DFT results

Within PBEsol on HSE06 geometries, In on Si's site next to interstitial Co in diamond cubic Si (Fd-3m) (charge 0, spin 1, about C3v symmetry, nucleus: Si with 4 Si at 2.34 to 2.37 Å, 4.53 Å from the atom with the most spin, mean of 6 alike) (remark: the isotropic part lacks core polarization) is found to have an isotropic HFCC of ²⁹Si of -4.89 MHz and a b(²⁹Si) (A∥ = a + 2b) of -1.08 MHz.
Within PBEsol on HSE06 geometries, a pair made of a P-on-Si substitution and a vanadium-on-Si substitution in 4H-SiC (P6₃mc) (4H polytype, charge +1, spin 1/2, on the quasi-cubic site of Si and the quasi-cubic site of Si, about C1 symmetry, nucleus: Si with 4 C at 1.88 to 1.89 Å, 3.06 Å from the atom with the most spin) (remark: the isotropic part lacks core polarization) is found to have an isotropic HFCC of ²⁹Si of -40.2 MHz and a b(²⁹Si) (A∥ = a + 2b) of -1.78 MHz.